Computed values

HSE06+D3(BJ)//r²SCAN+rVV10 run on single Au adatom on Si(111), with one CH3 on each top Si atom, unreacted adsorbed state (remark: the same calculation in r2SCAN+rVV10 missed its lab check; may include a change of the surface itself) finished: Eb = E_slab + E_atom − E_slab+atom = 0.31 eV
RPBE run on a single Ir adatom on TiN(111), with a full layer of F in the places of the next N, including any reaction with the surface (remark: the same calculation in r2SCAN+rVV10 missed its lab check; it reacts with the surface, and a lower structure may well be missing; an idealized termination) finished: Eb = E_slab + E_atom − E_slab+atom = 4.07 eV